Sr2ZnGa (Fm-3m) | r²SCAN | density of states at the Fermi energy: 0.77 per eV per atom
Ta3GaSi (Cmmm) | r²SCAN | density of states at the Fermi energy: 0.29 per eV per atom